[rev-vdW-DF2] a-InGaZnO₄ (6.9 OH/nm²), band of the O-H stretch of OH bonded to Ga (one mode per cell) at the reacting site after the step O-HfCl3* + H2O → O-HfCl2(OH)* + HCl (earlier: HfCl4 binds at O-H and loses Cl as HCl), 1.2 nm² surface cell (remark: one small patch, and a learned potential made the glass; other bonds also changed, which the equation doesn't show; the product may have lower forms): avg. bond length (stretching bonds) = 0.972 Å
[rev-vdW-DF2] pristine Ir(111), band of the Ir-H stretch of IrH bonded to 9 Ir and Si (one mode per cell) at the reacting site after the step SiH2Cl* → SiH2* + Cl* (earlier: SiH2Cl2 dissociates at its bond to Cl), 1.0 nm² surface cell (remark: one H had left the Si atom beforehand, which the equation doesn't show; the product may have lower forms): avg. bond length (stretching bonds) = 1.613 Å
[DFT-PBEsol] Ge(100)-(2×1) with 0.5 ML SH and 0.5 ML H (one of each on every dimer, SH all on one side of the row), band of the Mo-O stretch of O bonded to Mo (the lower in wavenumber of 2 such; one mode per cell) at the reacting site after the step S-H* + MoO2Cl2 → S-MoO2Cl* + HCl, 1.3 nm² surface cell (remark: the product may have lower forms): avg. bond length (stretching bonds) = 1.715 Å
[DFT-PBEsol] low-cristobalite SiO₂(101) (single-silanol coverage: 4.9 nm⁻²), band of the Si-O stretch of OH bonded to Si (mixed with the wag of SiH2 bonded to N and O; the lower in wavenumber of 2 such; 2 modes per cell) at the reacting site after the step O-SiMe3* + SiH2(NEt2)2 → O-SiH2(NEt2)* + SiMe3(NEt2) (earlier: SiMe3(NMe2) binds at O-H and loses NMe2 as HNMe2), 1.6 nm² surface cell (remark: the product may have lower forms): avg. bond length (stretching bonds) = 1.641 Å
[DFT-PBEsol] Si(111)–OH at 100% coverage of the Si atop sites, band of the antisymmetric Mo-O stretch of O bonded to Mo (mixed with the bend of OH bonded to Si; one mode per cell) at the reacting site after the step O-H* + MoO2Cl2 → O-MoO2Cl* + HCl, 1.2 nm² surface cell (remark: an idealized termination; the product may have lower forms): avg. bond length (stretching bonds) = 1.715 Å
[r2SCAN+rVV10] amorphous HfO2 with 6.7 OH per nm², band of the Hf-O stretch of O bonded to two Hf (mixed with the Hf-O stretch of OH bonded to two Hf; one mode per cell) at the reacting site before the step O-H* + O-HfCl3* → (O)2HfCl2* + HCl (earlier: HfCl4 binds at O-H and loses Cl as HCl), 1.2 nm² cell (remark: one small patch, and a learned potential made the glass): avg. bond length (stretching bonds) = 2.008 Å, longitudinal interatomic force constant (Cartesian IFC) of the bond = 12.3 eV/Å²
[DFT-PBEsol] pristine Ru(0001), band of the symmetric C-H stretch of CH3 bonded to three Ru (one mode per cell) at the reacting site after the step InMe3 → InMe2* + Me*, 1.0 nm² surface cell (remark: the product may have lower forms): avg. bond length (stretching bonds) = 1.135 Å
[r2SCAN+rVV10] clean rutile TiO₂(110), band of the Mo-O stretch of O bonded to Mo (one mode per cell) at the reacting site after the step MoO2Cl2 → MoO2Cl* + Cl*, 1.1 nm² surface cell (remark: the product may have lower forms): avg. bond length (stretching bonds) = 1.667 Å, longitudinal interatomic force constant (Cartesian IFC) of the bond = 52.2 eV/Å²
[DFT-PBEsol] cubic (zinc-blende) ZnS(110) with H₂S adsorbed two-thirds molecularly and one-third dissociatively as SH and H, at one molecule per surface Zn site, band of the less bonded S-H stretch of hydrogen-bonded SH2 bonded to Zn (one mode per cell) at the reacting site before the step S-H* + HfCl4 → S-HfCl3* + HCl, 1.2 nm² surface cell: avg. bond length (stretching bonds) = 1.393 Å
[r2SCAN+rVV10] ZrO₂(001) (monoclinic, hydroxylated, 7.5 bridging OH/nm²), band of the O-H stretch of hydrogen-bonded OH bonded to two Zr (3 modes per cell) at the reacting site before the step O-H* + MoO2Cl2 → O-MoO2Cl* + HCl, 1.1 nm² surface cell: avg. bond length (stretching bonds) = 0.976 Å, longitudinal interatomic force constant (Cartesian IFC) of the bond = 42.8 eV/Å², d(H···O) = 2.06 Å
[DFT-PBEsol] β-Si₃N₄(0001) (NH₂: 6.0 nm⁻², NH: 6.0 nm⁻²), band of the symmetric Mo-F stretch of F bonded to Mo (mixed with the motion of the slab's own bonds; one mode per cell) at the reacting site after the step N-H* + MoF6 → N-MoF5* + HF, 1.5 nm² surface cell (remark: other bonds also changed, which the equation doesn't show; the product may have lower forms): avg. bond length (stretching bonds) = 1.893 Å
[rev-vdW-DF2] H-passivated 4H-SiC(0001) with one H per top-layer Si atom, band of the antisymmetric Hf-N stretch of N bonded to two C and Hf (mixed with the rock of CH3 bonded to N; symmetric N-C stretch of CH3 bonded to N; 2 modes per cell) at the reacting site after the step Si-H* + Hf(NMe2)4 → Si-Hf(NMe2)3* + HNMe2, 1.0 nm² surface cell (remark: the product may have lower forms): avg. bond length (stretching bonds) = 2.030 Å